{"compound": "the reaction hfac* + N2H4* → Hhfac* + NH2NH* on Rh(111)", "system": "Hhfac: hexafluoroacetylacetone (enol), hfac: hexafluoroacetylacetonate", "method": "rev-vdW-DF2", "remark": "the saddle has no imaginary mode on a rigid slab", "N-H distance in the transition state (breaking bond) [Å]": 1.84, "O-H distance in the transition state (forming bond) [Å]": 1.02, "net Bader charge on the adsorbate in the transition state [e]": -0.89, "zero-point correction to the forward barrier [eV]": -0.03}
{"compound": "S substituting for Al at the coincidence interface of Al-terminated θ-CuAl2(001) with Ti(0001)", "system": "one solute atom per 1.08 nm², matched at 3:15 surface cells, rotated by 15°, Ti strained by 0.1% and -3.6%", "method": "GGA-PBEsol", "remark": "the same calculation in r2SCAN missed its lab check; an idealized interface, with no sites tried inside the Ti; the partner has distorted; a lower, rearranged form isn't counted; the interface was relaxed in a higher electronic state; the conductor would break within itself first", "Rice-Wang change in the work of separation per solute atom (negative if embrittling) (solute on the CuAl2 fracture surface) [eV]": 0.27}
{"compound": "the gas-phase ion-pair formation e⁻ + AlMe(NEt2) → Al(NEt2)⁺ + CH3⁻ + e⁻", "method": "r²SCAN-D4//ωB97X-D3(BJ)", "remark": "not checked against measurements", "thermochemical threshold energy at 0 K [eV]": 9.24}
{"compound": "zinc-blende GeSi", "space_group": "F-43m", "system": "K on Si's site", "method": "r²SCAN", "distance from the K atom to its nearest neighbour, Ge (charge +1) [Å]": 2.74, "displacement of the K atom from the lattice site (charge +1) [Å]": 1.29, "distance from the K atom to its nearest neighbour, Ge (charge 0) [Å]": 2.76, "displacement of the K atom from the lattice site (charge 0) [Å]": 1.34, "distance from the K atom to its nearest neighbour, Ge (charge -1) [Å]": 2.77, "displacement of the K atom from the lattice site (charge -1) [Å]": 1.34}
{"compound": "clean (10-10)-oriented AlN surface", "system": "reaction NH3(g) → NH2* + H* (dissociative adsorption; NH2 goes to the Al atom and H to the N atom) at two top atoms that surface each other across a trough (bare Al and bare N), 1.23 nm² cell", "method": "RPBE//r²SCAN+rVV10", "remark": "r2SCAN+rVV10 missed its lab check on barriers", "activation barrier (from the adsorbed state) [eV]": 0.16, "transition-state energy (relative to the separated reactants) [eV]": -1.21, "reverse barrier [eV]": 0.30}
{"compound": "C2H4(ads) → CH2CH(ads) + H(ads) on CoSi(100) with mixed Co/Si termination", "method": "harmonic transition-state theory on optB88-vdW//rev-vdW-DF2", "remark": "the same calculation in rev-vdW-DF2 missed its lab check on barriers", "log10 of the forward rate constant in s⁻¹ (200 °C)": 1.0, "log10 of the forward rate constant in s⁻¹ (300 °C)": 2.9, "log10 of the forward rate constant in s⁻¹ (400 °C)": 4.3, "log10 of the backward rate constant in s⁻¹ (300 °C, per site at unit coverages)": 4.3, "log10 of the reaction probability per collision from the gas (300 °C)": -2.7}
{"compound": "gas-phase reaction Al(N(CH3)2)2(Me-amd) → Al(CH3NCH2)(N(CH3)2)(Me-amd) + H", "system": "Me-amd: N,N'-dimethylacetamidinate", "method": "a collision-limit estimate on ωB97M(2)//PBE0-D3(BJ) with Lindemann falloff", "remark": "not checked against measurements", "log10 of an upper bound on the rate constant in s⁻¹ (300 °C, in 100 Pa of N2)": -16.3}
{"compound": "amorphous phase of In-Ga-Zn-O with 10:1:1 cation stoichiometry", "system": "In atom (neighbours O at 2.12, 2.13, 2.15, 2.18, 2.29 and 2.31 Å; nearest metal In at 3.11 Å; 2.67 Å from the defect) at interstitial H (charge +1; as a hydroxyl; nearest metals In at 2.6 Å, In at 2.7 Å, In at 2.8 Å, Ga at 3.0 Å and In at 3.2 Å)", "method": "HSE06 ΔSCF on r²SCAN geometries", "remark": "not checked against measurements; a learned potential made the glass; without the cell's charged background, about 0.2 eV higher per unit of positive charge", "core-level In 3d binding-energy shift (relative to its element's mean in the defect-free film) [eV]": -0.04}
{"compound": "elemental silicon", "system": "carbon interstitial defect adjacent to gallium at a substitutional site, net spin 1 μB at charge 0 and 0 μB at charge -1, in a metastable form at charge -1", "method": "HSE", "remark": "such energies were too low in their lab check", "vertical photoionization energy (electron release from charge -1) [eV]": 0.18, "vertical emission energy if radiative (hole capture at charge -1) [eV]": 0.96, "vertical photoionization energy (hole release from charge 0) [eV]": 1.12}
{"compound": "reaction TiCl3(NCO)(g) → TiCl2(NCO)(g) + Cl(g)", "method": "B2GP-PLYP-D3(BJ)//ωB97X-D3(BJ)", "remark": "not checked against measurements", "bond dissociation energy at 0 K [eV]": 4.06}
{"compound": "the aqueous cleavage of the Ge-Si bond of GeH-Si at a corner of a ten-atom cage cut from silicon and capped with H, as on a (111) face, with Si elsewhere (a cluster model of SiGe) by OH⁻", "system": "3 further explicit waters, etchant at 1 mol/L, direct path with no adduct", "method": "ωB97M-V/SMD//B3LYP-D4", "remark": "this method missed its lab check", "Gibbs energy of the reactant complex relative to the separated reactants (25 °C) [kJ/mol]": 28.7, "Gibbs energy of the intermediate relative to the separated reactants (with the bond broken and a new group on the center, 25 °C) [kJ/mol]": 106.6, "Gibbs energy of the second transition state relative to the separated reactants (H transfer, 25 °C) [kJ/mol]": 128.3, "Gibbs energy of the product complex relative to the separated reactants (25 °C) [kJ/mol]": 45.5}
{"compound": "germanium", "system": "tin at a substitutional site adjacent to silicon at a substitutional site, at the measured lattice, charge 0, C3v symmetry, local vibrational mode: the 2nd highest of 2, mainly a stretch of Sn-Si", "method": "RPBE", "harmonic wavenumber (64-site cell, one k-point) [cm-1]": 362}
{"compound": "wurtzite beryllium monoxide", "space_group": "No. 186", "system": "molybdenum interstitial defect", "method": "G₀W₀@r²SCAN + r²SCAN relaxation energies", "remark": "a lower state may be missing; less sure for a partly filled d or f shell; an unsure finite-size correction; the host's gap may be too narrow; not converged with the cell's size; not checked against measurements", "transition level above valence band (-2/-4) [eV]": 9.21}
{"compound": "antiphase boundary on (1 0 0) with displacement vector 1/3[0 0 1] in C11b MoSi2", "method": "GGA-PBEsol", "remark": "not checked against measurements", "antiphase boundary energy [J/m²]": 2.125}
{"compound": "surface reaction RuH2(PF3)2_ads → RuH2(PF3)_ads + PF3_ads on RuAl(100), Al termination", "method": "harmonic transition-state theory on RPBE//rev-vdW-DF2", "log10 of the forward rate constant in s⁻¹ (200 °C)": -1.6, "log10 of the forward rate constant in s⁻¹ (300 °C)": 1.2, "log10 of the forward rate constant in s⁻¹ (400 °C)": 3.2}
{"compound": "Y-substituted wurtzite Al0.75Sc0.25N (16.7% cation-site substitution)", "system": "stress-free, one quasi-random Al28Sc12Y8N48 cell", "method": "r²SCAN+rVV10", "effective coordination number of N": 3.6, "mean bond length of N [Å]": 1.972}